[hybrid DFT (HSE06)] a Si dangling bond (backed by two N and one O) near the interface of Si4O5N2 on Si(001), 1.9 Å into the amorphous Si4O5N2 from interface 1, total charge 0, reaction: Si-H + H′2 → Si-H′ + HH′ (remark: one path at one site in one model; not checked against measurements): ΔEIS relative to a lone neutral passivated DB and H2 gas = 0.03 eV, energy of the transition state with respect to a lone neutral passivated site and a free H2 molecule = 2.79 eV, energy of the reaction end point, taking the isolated charge-neutral passivated site plus H2(g) as zero = 0.01 eV
[hybrid DFT (HSE06)] an N dangling bond (backed by two Si) near the interface of Si3N4 on the polar faces of GaN, 2.7 Å into the amorphous Si3N4 from interface 1, the Ga face, (0001), of GaN against Si3N4, total charge 0, reaction: N-H + H′2 → N-H′ + HH′ (remark: one path at one site in one model; the bonds that change differ from those named; an end point may not be fully relaxed; the path dips below its start; not checked against measurements): ΔEIS relative to a lone neutral passivated DB and H2 gas = 1.93 eV
[hybrid DFT (HSE06)] an N dangling bond (backed by two Si) near the interface of Si2N2O on Si(001), 4.7 Å into the amorphous Si2N2O from interface 2, total charge 0, reaction: N-H + H′2 → N-H′ + HH′ (remark: one path at one site in one model; not checked against measurements): ΔEIS relative to a lone neutral passivated DB and H2 gas = 0.87 eV, energy of the transition state with respect to a lone neutral passivated site and a free H2 molecule = 3.61 eV, energy of the reaction end point, taking the isolated charge-neutral passivated site plus H2(g) as zero = 0.87 eV